{"formula": "Ga2Al4P3As3", "sg": "Pm, #6", "xc": "MACE-MPA-0+D3(BJ) (machine-learned potential)", "lowest optical-branch frequency at the BZ center (negative for an imaginary mode) [cm⁻¹]": 67.71}
{"formula": "C14H14B2N2O12Pt", "sg": "P-1", "case": "at 4.5 GPa", "xc": "r2SCAN+D3(BJ)", "lowest optical-branch frequency at the BZ center (negative for an imaginary mode) [cm⁻¹]": 44.72}